First-principles data

MgO [Fm-3m], Al on Mg's site next to B on Mg's site, charge +2, atom: B with 3 O at 1.41 Å and 3 Mg at 2.44 to 2.45 Å, part of the defect; PBEsol ΔSCF on r2SCAN geometries (remark: such values missed their lab check, which had only other elements); ΔE_B(B 1s) relative to B_Mg (q = +1) 0.27 eV
4H-carborundum, (B_{Si} + S_{C}) complex, 4H polytype, charge +1, on the Si site with 4 C at 1.88 to 1.89 Å and the C site with 4 Si at 1.88 to 1.90 Å, atom: B with 3 C at 1.69 Å and 1 S at 2.07 Å, part of the defect; HSE06 ΔSCF on r2SCAN geometries (remark: such values missed their lab check, which had only other elements); ΔE_B(B 1s) relative to B_Si (q = -1) 1.47 eV
(001)-oriented monoclinic HfO₂ after surface hydroxylation (7.6 × 10¹⁴ OH/cm² in bridging sites), B atom (in B2H6; bonded to 3 H, and to O of the surface) of reacted B2H6 (rearranged), coverage 0.95 × 10¹⁴ cm⁻²; HSE06 ΔSCF on r2SCAN+rVV10 geometries (remark: not checked against measurements; other products may be lower); B 1s binding energy minus that of B bonded to 4 H and B in gaseous B₂H₆ -1.81 eV
hexagonal boron nitride, (C_{N} + O_{N}) complex, at the measured lattice, charge 0, atom: B with 1 C at 1.43 Å, 1 N at 1.43 Å and 1 O at 1.54 Å, 1.4 Å from the defect; r2SCAN ΔSCF (remark: such values missed their lab check, which had only other elements); B 1s binding energy shift with respect to the pristine bulk -0.65 eV; initial-state B 1s binding-energy shift with respect to the pristine crystal -0.32 eV; ΔE_B(B 1s) due to final-state effects (vs. the pristine host) -0.33 eV
Si₀.₅Ge₀.₅(100) with Si–OH and Ge–H on every dimer, alternating sides along the dimer row, B atom (bonded to 3 Cl, and to O of the surface) of intact adsorbed BCl3, coverage 0.82 × 10¹⁴ cm⁻²; r2SCAN ΔSCF on r2SCAN+rVV10 geometries (remark: not checked against measurements; one random arrangement of the alloy); B 1s binding energy shift relative to B bonded to 3 Cl in gas-phase BCl₃ -2.12 eV; B 1s initial-state shift vs. B bound to 3 Cl in BCl₃(g) -0.39 eV; final-state term of ΔBE(B 1s) vs. gas-phase BCl₃ (reference B bonded to 3 Cl) -1.73 eV